First-principles data

Q: What does DFT (LDA) give for ordered Hg$_{0.5}$Zn$_{0.5}$PbSe$_{0.5}$Te$_{1.5}$ (Pmm2, no. 25) (remark: doubtful: the gap is so narrow that the bands may be crossed or inverted)?
A: The calculated minimum vertical band gap is 0.198 eV.